First-principles data

With r²SCAN, we obtain for CuRu2P4O14 [P-1, triclinic] a modulus of volume elasticity of 64 GPa.